When BaRhIrSi2 in I-4m2 is calculated with r²SCAN, the unscreened plasma energy of free electrons is 3.27 eV, the least unscreened plasma energy over polarisations is 2.81 eV, the lowest plasmon is 12.69 eV, the plasmonic quality −ε1/ε2 at 633 nm is 0.07, the sunlight absorbed by an opaque piece is 51 % and the daylight through a 10 nm film is 38 %.
We ran r²SCAN on TaSc$_2$Ca$_3$N$_6$ in C2/m, monoclinic and found that its unscreened plasma energy of free electrons is 2.60 eV, its least unscreened plasma energy over polarisations is 2.31 eV, its lowest plasmon is 1.28 eV, its width of clear window above plasmon is 0.00 eV, its sunlight absorbed by an opaque piece is 70 % and its daylight through a 10 nm film is 60 %.
When Pt$_4$NiFe$_4$ in I4/mmm, tetragonal is calculated with r²SCAN, the unscreened plasma energy of free electrons is 5.32 eV, the plasmonic quality −ε1/ε2 at 633 nm is 0.10, the sunlight absorbed by an opaque piece is 36 %, the daylight through a 10 nm film is 16 %, the width of hyperbolic range is 0.00 eV and the mean interband ε2 from 800 to 2500 nm is 36.
We ran r²SCAN on ZnRhNi$_2$C in P4/mmm, tetragonal and found that its unscreened plasma energy of free electrons is 3.72 eV, its least unscreened plasma energy over polarisations is 3.51 eV, its lowest plasmon is 15.86 eV, its sunlight absorbed by an opaque piece is 45 %, its daylight through a 10 nm film is 29 % and its width of hyperbolic range is 0.00 eV.
We ran r²SCAN on GaAu$_2$Mg$_3$Ca$_2$ in Cm, monoclinic and found that its unscreened plasma energy of free electrons is 4.27 eV, its least unscreened plasma energy over polarisations is 3.40 eV, its lowest plasmon is 10.69 eV, its plasmonic quality −ε1/ε2 at 633 nm is 0.45, its sunlight absorbed by an opaque piece is 32 % and its daylight through a 10 nm film is 28 %.
When HfTaNb2 in P4/mmm is calculated with r²SCAN, the unscreened plasma energy of free electrons is 6.90 eV, the least unscreened plasma energy over polarisations is 5.95 eV, the lowest plasmon is 13.19 eV, the plasmonic quality −ε1/ε2 at 633 nm is 0.80, the sunlight absorbed by an opaque piece is 32 % and the daylight through a 10 nm film is 38 %.
When Sc2PtAuGe2 in P3m1 is calculated with r²SCAN, the unscreened plasma energy of free electrons is 3.77 eV, the least unscreened plasma energy over polarisations is 3.38 eV, the lowest plasmon is 15.30 eV, the sunlight absorbed by an opaque piece is 52 %, the daylight through a 10 nm film is 21 % and the width of hyperbolic range is 0.00 eV.
We ran r²SCAN on NpYAs$_2$ in P4/mmm, tetragonal and found that its unscreened plasma energy of free electrons is 1.71 eV, its lowest plasmon is 16.13 eV, its sunlight absorbed by an opaque piece is 63 %, its daylight through a 10 nm film is 44 % and its mean interband ε2 from 800 to 2500 nm is 14.
We ran r²SCAN on Au$_4$Cu$_4$Pd$_5$ in I4/m, tetragonal and found that its unscreened plasma energy of free electrons is 5.14 eV, its least unscreened plasma energy over polarisations is 4.85 eV, its plasmonic quality −ε1/ε2 at 633 nm is 0.53, its sunlight absorbed by an opaque piece is 33 %, its daylight through a 10 nm film is 27 % and its width of hyperbolic range is 0.00 eV.
We ran r2SCAN+rVV10 on Bi$_3$PtPd$_4$Ba$_2$ in P$\bar{4}$m2, tetragonal and found that its unscreened plasma energy of free electrons is 3.91 eV, its least unscreened plasma energy over polarisations is 2.36 eV, its lowest plasmon is 10.75 eV, its plasmonic quality −ε1/ε2 at 633 nm is 0.13, its sunlight absorbed by an opaque piece is 45 % and its daylight through a 10 nm film is 40 %.
When CdMg$_3$Ac$_4$ in P4/mmm, tetragonal is calculated with r²SCAN, the unscreened plasma energy of free electrons is 3.29 eV, the least unscreened plasma energy over polarisations is 3.13 eV, the lowest plasmon is 9.96 eV, the plasmonic quality −ε1/ε2 at 633 nm is 0.33, the sunlight absorbed by an opaque piece is 38 % and the daylight through a 10 nm film is 21 %.
We ran r²SCAN on Ca2Pd2Sb in C2/c and found that its unscreened plasma energy of free electrons is 2.29 eV, its least unscreened plasma energy over polarisations is 2.05 eV, its lowest plasmon is 11.42 eV, its sunlight absorbed by an opaque piece is 49 %, its daylight through a 10 nm film is 33 % and its width of hyperbolic range is 0.00 eV.
We ran r²SCAN on GaLa$_2$Si$_2$ in C2/m, monoclinic and found that its unscreened plasma energy of free electrons is 2.39 eV, its least unscreened plasma energy over polarisations is 2.20 eV, its lowest plasmon is 13.39 eV, its sunlight absorbed by an opaque piece is 48 %, its daylight through a 10 nm film is 27 % and its width of hyperbolic range is 0.00 eV.
We ran r²SCAN on InCo$_4$Ti$_3$ in P4/mmm, tetragonal and found that its unscreened plasma energy of free electrons is 3.05 eV, its least unscreened plasma energy over polarisations is 2.63 eV, its lowest plasmon is 14.46 eV, its sunlight absorbed by an opaque piece is 47 %, its daylight through a 10 nm film is 15 % and its width of hyperbolic range is 0.00 eV.
We ran r²SCAN on In3Ga2Sn3 in Immm and found that its unscreened plasma energy of free electrons is 8.72 eV, its least unscreened plasma energy over polarisations is 8.33 eV, its lowest plasmon is 12.43 eV, its plasmonic quality −ε1/ε2 at 633 nm is 1.8, its sunlight absorbed by an opaque piece is 11 % and its daylight through a 10 nm film is 10 %.
When Ag7In2Ga2 in C2/m is calculated with r²SCAN, the unscreened plasma energy of free electrons is 6.05 eV, the least unscreened plasma energy over polarisations is 5.45 eV, the lowest plasmon is 9.13 eV, the plasmonic quality −ε1/ε2 at 633 nm is 1.3, the sunlight absorbed by an opaque piece is 23 % and the daylight through a 10 nm film is 26 %.